First-principles data

With PBEsol, we obtain for substitutional Sr on the La site (Sr(La)) (8-fold site) in La3Pd2Sn4 (No. 12) (site fraction 1/12) an electronic density of states near the Fermi level (within about 0.4 eV) of 0.591 states/eV per atom.

Calculations on ZrSe3 (No. 11) with HSE06+D3(BJ) yield an electronic density of states near the Fermi level (within about 0.4 eV) of 0.012 states/eV per atom.

Calculations on Ba2MgAu3Zn4 (No. 115) with r²SCAN yield an electronic density of states near the Fermi level (within about 0.4 eV) of 0.515 states/eV per atom.

With PBEsol, we obtain for Sn substituting for Pb in Pb2FeNbO6 (I4/mmm) (1 in 6) (remark: not the ground state) an electronic density of states near the Fermi level (within about 0.4 eV) of 0.194 states/eV per atom, a spin polarisation near the Fermi level of 1.37 %, a net magnetic moment of the simulation cell (spin only) of 14.52 μ_B and a maximum spin magnetic moment on a single atom of 3.827 μ_B.